DFT results

We ran optB88-vdW//r2SCAN+rVV10 on the reaction O-H* + InCp → O-In* + CpH (InCp = (cyclopentadienyl)indium) at a full inhibitor layer of (dimethylamino)trimethylsilane (bound by SiMe3(NMe2) + H* → SiC3H9* + C2H7N; 2.8 per nm²), less one molecule per cell, on amorphous SiO2 with 4.1 OH per nm² (1.45 nm² cell) (remark: not checked against measurements; one patch of a glass that a learned potential made; the slab has a lower form) and found that its TS energy relative to separated reactants is 0.10 eV, its activation energy Ea referenced to the adsorbed state is 0.86 eV, its ETS(inhibited) − ETS(uninhibited), each at its best site is 0.29 eV, its ΔE, separated reactants → adsorbed products is -0.56 eV and its reaction energy between isolated reactants and isolated products is 0.11 eV.
When the etch step (*N)SiF3 + HF(g) + HF(g) → *NH + HF(g) + SiF4(g) (HF breaking the last Si-N back bond, with a second HF as the proton's relay; once the site has reacted with 2 HF) on amorphous Si3N4 with 4.3 F and 4.3 NH per nm² (at the Si that starts bonded to F at 1.57, F at 1.57, F at 1.58 and N at 1.68 Å, whose 1.68 Å bond breaks, 1.16 nm² cell) is calculated with HSE06-D3(BJ)//r2SCAN+rVV10 (remark: r2SCAN+rVV10 missed its lab check on barriers; a higher saddle may lie on the way; its edge-sharing tetrahedra may be unusually reactive; one patch of a glass that a learned potential made; one site of one small amorphous model; the reference surface relaxed to a lower form; the surface is metastable, as it has a lower form), the barrier height relative to the separated reactants is 0.20 eV and the energy barrier for the back reaction from the adsorbed product complex is 1.16 eV.